Simulation summary

crystal  space group  case  method  remark  formation enthalpy [eV]
trigonal NaLiNb2Se4  P-3m1  neutral vacant Na site (VNa), 32-atom supercell, elemental reference states  PBEsol  -  1.00
Y2Ni4AlSi3  P-4m2  neutral Si vacancy (4-fold site), 30-atom cell, from the pure elements  HSE06  doubtful: it includes the strain energy of another functional's geometry  3.43